Computed values

A C atom (bonded to H, N and C; one of 2 alike) of intact adsorbed pyridine on clean amorphous InGaZnO4 surface (surface coverage 0.86 nm⁻²) was studied in r2SCAN ΔSCF on r2SCAN+rVV10 geometries (remark: not checked against measurements; one small patch, and a learned potential made the glass), where its core-level C 1s binding-energy shift (relative to C bonded to H, N and C in gaseous pyridine) equals 0.54 eV, its initial-state part of the C 1s shift (relative to C bonded to H, N and C in gaseous pyridine) equals 1.77 eV and its final-state (screening) part of the C 1s shift (relative to C bonded to H, N and C in gaseous pyridine) equals -1.23 eV.
Ag2Sc (No. 139) (r2SCAN-relaxed structure) was studied in HSE06 hybrid DFT, where its product of bulk resistivity and electron mean free path for current along a, with constant mean free path equals 16.0 ×10⁻¹⁶ Ω m², its (ρ₀λ)_c, constant mean free path equals 18.7 ×10⁻¹⁶ Ω m² and its product of bulk resistivity and electron mean free path ρ_0λ (constant λ, conductivity averaged over directions) equals 16.8 ×10⁻¹⁶ Ω m².
An O atom (bonded to 3 Ga; 3.08 Å from the defect) at an O vacancy (charge +2; the missing O was bonded to 1 In and 2 Ga; nearest metals Ga at 1.8 Å, Ga at 2.2 Å, In at 2.7 Å, Ga at 3.5 Å and Ga at 3.5 Å) in amorphous In-Ga oxide (In:Ga = 1:2) was studied in r2SCAN meta-GGA (remark: not checked against measurements; a learned potential made the glass; includes a lasting rearrangement of the glass; without the cell's charged background, about 0.2 eV higher per unit of positive charge; with the core hole its sign may differ), where its O 1s binding energy shift without final-state effects, relative to the O average in the defect-free film equals -0.39 eV and its initial-state O 1s core-level shift (CLS) from the same atom's binding energy in the pristine structure equals -0.34 eV.
Within PBEsol on HSE06 geometries, a pair made of Sn at the Zn position and the Zn vacancy in ZnO (charge +1, spin 1/2, about C1 symmetry, nucleus: Zn with 4 O at 1.97 to 1.98 Å, 3.55 Å from the atom with the most spin) is found to have a quadrupole coupling constant of ⁶⁷Zn of -0.70 MHz and a Voronoi spin population of the atom of 0.003 electrons.
Within B2GP-PLYP-D3(BJ)//ωB97X-D3(BJ), electron-attachment-induced CH3 loss from gas-phase C2H5Cl giving CH2Cl⁻ (parent molecule: chloroethane) (remark: not checked against measurements) is found to have a thermochemical reaction threshold ΔE(0 K) of 3.13 eV.
Within transition-state theory on r2SCAN+rVV10, bis(ethylcyclopentadienyl)ruthenium adsorbed on a full inhibitor layer of aniline (bound by aniline + OH* → C6H6N* + H2O; 4.2 per nm²) on a-HfO2 (6.7 OH/nm²) (surface cell area 1.19 nm²) (remark: not checked against measurements; one patch of a glass that a learned potential made; with estimated vibrations) is found to have an E_a(molecular desorption, 250 °C) in the Arrhenius rate law of 0.67 eV, a log10(A_des / s⁻¹) for molecular desorption at 250 °C of 18.2, a log10(k_des/s⁻¹) for molecular desorption at 150 °C of 10.3, a log10(k_des/s⁻¹) for molecular desorption at 250 °C of 11.8 and a log10(k_des/s⁻¹) for molecular desorption at 350 °C of 12.8.
The reaction Si3H8(g) + H* → Si2H5* + SiH4(g) (exchange with a surface group; the molecule's Si atom gives one of its own H atoms to the leaving group, and takes the surface's) at a surface Ge atom on hydrogen-terminated Ge(110) surface (1.36 nm² supercell) was studied in transition-state theory on HSE06-D3(BJ)//r2SCAN+rVV10 (remark: not checked against measurements), where its log10 of the reaction rate per free site in s⁻¹ from the gas at 1 Torr and 300 °C equals -9.6, its log10 of the reaction rate per free site in s⁻¹ from the gas at 1 Torr and 400 °C equals -8.0, its log10 of the reaction rate per free site in s⁻¹ from the gas at 1 Torr and 500 °C equals -6.7, its log₁₀ of the first-order rate constant for reaction from the adsorbed state, in s⁻¹, at 300 °C equals -2.4, its log₁₀ of the first-order rate constant for reaction from the adsorbed state, in s⁻¹, at 400 °C equals -0.3 and its log₁₀ of the first-order rate constant for reaction from the adsorbed state, in s⁻¹, at 500 °C equals 1.3.
Within B3LYP-D4/C-PCM, the aqueous cleavage of the Si-O bond of SiF3-OSi(OH)F2 (a cluster model of SiO2) by HF (3 further explicit waters, etchant at 1 mol/L, associative path) (remark: this method missed its lab check) is found to have a Gibbs free energy increase at 25 °C between the two points that define the ωB97M-V barrier of 12.5 kJ/mol.
The reaction O-H* + HfCl4 → O-HfCl3* + HCl at a full inhibitor layer of trimethoxy(phenyl)silane (bound by SiPh(OMe)3 + H* → SiC8H11O2* + CH4O; 2.1 per nm²), less one molecule per cell, on a-SiO2 (4.1 OH/nm²) (10 Pa gas pressure, 1.45 nm² cell) was studied in transition-state theory on optB88-vdW//r2SCAN+rVV10 (remark: not checked against measurements; one patch of a glass that a learned potential made; the reference layer relaxed to a lower form; the slab has a lower form; with estimated vibrations), where its Arrhenius activation energy at 250 °C, relative to the adsorbed state equals 0.67 eV, its log10(k/s⁻¹) from the adsorbed state at 250 °C equals 6.7, its log10 of the backward rate constant (s⁻¹) at 250 °C equals 10.5, its Arrhenius activation energy for product desorption into the gas phase at 250 °C equals 0.35 eV, its log10(k_des/s⁻¹) of the gaseous product at 250 °C equals 12.3 and its log10 of the reactive sticking coefficient at 250 °C equals 0.0.
a (001)-oriented ferroelectric PbTiO3 film (P4mm) sandwiched between short-circuited rhodium-terminated RhAl(001) electrodes (16 cation planes thick, ending in TiO2 below and PbO above, CsCl-type RhAl strained to fit the film, abrupt single-domain model, polarized away from the top interface, planes counted from the interface that the polarization points away from) was studied in r2SCAN+rVV10 (remark: not checked against measurements; the electrode is strained by up to 7.8%), where its cation–anion polar displacement along the film normal in cation plane 7 equals 0.34 Å, its cation–anion polar displacement along the film normal in cation plane 8 equals 0.27 Å, its cation–anion polar displacement along the film normal in cation plane 9 equals 0.34 Å, its cation–anion polar displacement along the film normal in cation plane 10 equals 0.27 Å, its cation–anion polar displacement along the film normal in cation plane 11 equals 0.34 Å and its cation–anion polar displacement along the film normal in cation plane 12 equals 0.26 Å.
Within GGA-PBEsol, Si on Cu's site in Cu (Fm-3m) (remark: this method missed its lab check) is found to have a ΔE_f at a hydrostatic volume change ΔV/V_0 = -1.5% of 14 meV, a ΔE_f at a hydrostatic volume change ΔV/V_0 = +1.5% of -13 meV, a ΔE_f at -2% biaxial strain in the (111) plane of 6 meV, a ΔE_f at +2% biaxial strain in the (111) plane of -37 meV, a strain-induced shift in formation energy, uniaxial stress along [100], ε = -1% of -3 meV and a strain-induced shift in formation energy, uniaxial stress along [100], ε = +1% of -6 meV.
An In atom (with a share of the trapped electrons; neighbours O at 2.08, 2.10, 2.19, 2.27 and 2.38 Å; nearest metal In at 3.05 Å; 5.49 Å from the defect) at interstitial H (charge -1; as a hydroxyl; nearest metals In at 2.6 Å, Ga at 2.6 Å, In at 2.8 Å, In at 2.8 Å and In at 3.1 Å) in amorphous In-Ga oxide (In:Ga = 3:1) was studied in LAK on r2SCAN geometries (remark: such values missed their lab check, which had only other elements; a learned potential made the glass; it may ionize in a larger cell; metals trap two of the electrons, and in HSE06 such forms are almost never as stable as charge +1; includes a lasting rearrangement of the glass), where its ¹¹⁵In quadrupolar coupling constant C_Q equals -225 MHz and its quadrupolar asymmetry parameter η_Q equals 0.72.
the silylation channel of the gas-phase SiH2Cl2 + Si2Cl6 reaction leading to SiHCl2SiCl3 + SiHCl3 was studied in ωB97X-D3(BJ), where its reaction entropy ΔS_r (298 K, 1 bar) equals 14.8 J/(mol K) and its vibrational zero-point term in Δ_rH equals 0.7 kJ/mol.
Within GGA-PBEsol, Os2B3 (No. 194) (r2SCAN-relaxed structure) is found to have a mean Fermi velocity v_F of 7.16 ×10⁵ m/s.
The crystal surface cut parallel to the (2 1 -1) plane of WSi2 (C11b structure, unreconstructed, vicinal to (110), third lowest-energy edge termination in PBEsol at midway chemical potentials, whose least coordinated atom is W with 5 neighbours, with 1 fewer Si atom per period than the crystal and its terraces would have) was studied in RPBE on rescaled PBEsol geometries (remark: not checked against measurements), where its vacuum work function equals 3.64 eV.
Within GGA-PBEsol, TlTi2C (No. 194) (r2SCAN-relaxed structure) is found to have a mean Fermi velocity v_F of 5.10 ×10⁵ m/s.
Within r2SCAN meta-GGA, a Ga atom (neighbours O at 1.83, 1.87, 1.87 and 1.88 Å; nearest metal Ga at 3.01 Å; 4.72 Å from the defect) at an O vacancy (charge +1; the missing O was bonded to 1 In and 2 Ga; nearest metals In at 2.0 Å, Ga at 2.0 Å, Ga at 3.1 Å, Ga at 3.1 Å and Ga at 3.5 Å) in amorphous oxide of In and Ga in the atomic ratio 1:5 (remark: a learned potential made the glass; this form is never the stable one in HSE06) is found to have a local s spin magnetization inside the PAW sphere of 0.007 electrons, an atomic p spin population (PAW sphere) of 0.006 electrons and an on-site d spin population (PAW sphere) of 0.001 electrons.
A pair made of B at the Si position and interstitial H in 4H-SiC (No. 186) (4H polytype, charge 0, on the Si site with 4 C at 1.89 to 1.90 Å, atom: B with 3 C at 1.65 Å, part of the defect) was studied in r2SCAN meta-GGA, where its net Bader charge on B in the ground state equals 1.75 e.
Within r2SCAN-D4/SMD//B3LYP-D4, the reaction H2O2 + Si(OH)(GeH3)2(SiH3) → H2O + Si(OH)(GeH3)2(OSiH3) in aqueous solution (undissociated solutes at 1 mol L⁻¹ in pure water, no explicit solvent molecules) (remark: checked against only a few measurements) is found to have a reaction free energy at 25 °C of -505.4 kJ/mol.
TaInSe2 (No. 187) was studied in r2SCAN + Boltzmann transport with electron-phonon scattering (remark: this method missed its lab check; the lattice has imaginary phonons at 295 K in one or more functionals; the phonons aren't converged), where its electron-phonon resistivity at 295 K along [100] equals 99.5 micro-ohm cm, its phonon-limited electrical resistivity along c at 295 K equals 81.3 micro-ohm cm, its phonon-limited electrical resistivity at 295 K from the direction-averaged conductivity equals 92.6 micro-ohm cm and its carrier mean free path of the electrons at 295 K, as the ρλ product over the electron-phonon resistivity equals 2.71 nm.
the pristine monoclinic ZrO2(-111) slab after adding 1.5 HCl per nm² as adsorbate (1.33 nm² supercell) was studied in rev-vdW-DF2//r2SCAN+rVV10, where its vacuum level offset between the modified and unmodified surfaces (modified minus unmodified), referenced to the bulk-like region of the slab equals 0.12 eV.
Within RPBE//rev-vdW-DF2, Al(CH2CHCH2)Cl2 adsorbed on the Al/Ni termination of NiAl(110) (remark: the same calculation in rev-vdW-DF2 missed its lab check) is found to have an adsorption energy E_ads (negative = bound) of -0.62 eV and an E_form using solid Al and CH4, HCl and H2 gases as references of 1.02 eV.
Within ωB97M-V//PBE0-D3(BJ), the gas-phase reaction ZrCl(OiPr)3 → ZrCl(OiPr)2 + OiPr (remark: not checked against measurements) is found to have a bond-breaking enthalpy at 298 K of 484.0 kJ/mol, a reaction Gibbs free energy at 298 K and 1 bar of 427 kJ/mol, a reaction Gibbs free energy at 500 K and 1 bar of 385 kJ/mol and a reaction Gibbs free energy at 700 K and 1 bar of 343 kJ/mol.
Within RPBE//r2SCAN+rVV10, the etch step *RhF + *F → RhF2(g) (the Rh is an adatom, and takes F from the terrace) on Rh(111) with 4.0 F/nm² on the terrace (0.99 nm² supercell) (remark: not checked against measurements; its electronic state is in doubt; r2SCAN+rVV10's magnetism here may be an artefact; the open-shell product is less sure) is found to have a reaction energy including product desorption of 1.76 eV, an energy to desorb the gaseous product of 1.94 eV and a desorption energy of the gaseous product from its lowest adsorbed form found of 2.06 eV.
Randomly placed Cu atoms on Ir sites in Ir (Fm-3m) (2.9 per 100 lattice sites) was studied in GGA-PBEsol, where its rms displacement u_rms of atoms from their lattice sites equals 0.01 Å and its largest principal strain against the perfect crystal at equal volume (in any cell, uncertain by up to 2 points) equals 0.1 %.
the intermediate in the aqueous cleavage of the Zr-N bond of Zr(OH)3-NHZr(OH)3 (a cluster model of the oxidised surface of a nitride of Zr) by F⁻ (3 further explicit waters, etchant at 1 mol/L, a path on which the metal first binds the new group; at this point: with the bond whole and a new group other than water on the metal) was studied in ωB97M-V/SMD//B3LYP-D4, where its WBI of the Zr–N bond to the leaving group equals 0.46, its IAO-derived charge of the zirconium center equals 1.74 e, its net atomic charge of the leaving N from IAO population analysis equals -1.00 e and its Wiberg bond index of the newly formed Zr–F bond equals 0.59.
Within scalar-relativistic r2SCAN, an isolated neutral Ar–Sc atom pair (lowest state found, V(r)/(Z_1Z_2e²/4πε_0r)) (remark: not checked against measurements) is found to have a screening function at r = 1.1 Å of 0.0124, a screening function at r = 1.2 Å of 0.00949, a screening function at r = 1.3 Å of 0.00722, a screening function at r = 1.4 Å of 0.00546, a screening function at r = 1.5 Å of 0.00408 and a screening function at r = 1.6 Å of 0.00301.
TaLiO3 (No. 161) (LiNbO3-type structure, in hydrostatic tension) was studied in r2SCAN meta-GGA, where its length of the most stretched Li–O bond at 0% mean linear strain equals 2.034 Å, its length of the most stretched Li–O bond at 0.8% mean linear strain equals 2.078 Å, its length of the most stretched Li–O bond at 2% mean linear strain equals 2.155 Å, its length of the most stretched Li–O bond at 4% mean linear strain equals 2.332 Å, its length of the most stretched Li–O bond at 4.5% mean linear strain equals 2.387 Å and its length of the most stretched Li–O bond at 5% mean linear strain equals 2.450 Å.
Within rev-vdW-DF2, one Re atom on free-standing monolayer 1H-TaS2 with one Ta vacancy (remark: not checked against measurements; the top is a crossing of two electronic states; a trap on the path costs more to leave; leaving the opening costs more) is found to have a penetration barrier through the sheet from the landing site of 0.02 eV.
Within RPBE + transition-state theory with r2SCAN vibrations, Si vacancy in W5Si3 (I4/mcm) (remark: the same calculation in r2SCAN missed its lab check on diffusion in compounds) is found to have a log10 of the defect diffusion coefficient along the c axis in cm²/s at 300 °C of -11.4.
the reaction CHF2OCH3(g) → CH3OCF2(g) + H(g) (parent molecule: difluoromethyl methyl ether) was studied in B2GP-PLYP-D3(BJ)//ωB97X-D3(BJ) (remark: not checked against measurements), where its bond cleavage energy at 0 K equals 4.31 eV.
the gas-phase reaction [In(NMe2)3]2 → 2 In(NMe2)3 was studied in PBE0-D3(BJ) (remark: not checked against measurements), where its ΔH_298K of dissociation equals 192.8 kJ/mol and its ΔrS(298 K, 1 bar) equals 220 J/(mol K).